DFT results

single F-for-O substitution in an amorphous InGaZnO4 model obtained by cooling at 270 K ps⁻¹, original O-site coordination: 1 Ga + 2 In at 1.82, 2.13 and 2.18 Å, respectively; HSE06 (relaxed in HSE06) (remark: a learned potential made the glass; not checked against measurements; one site in one model); transition level (-1/+1) below Ec: -0.49 eV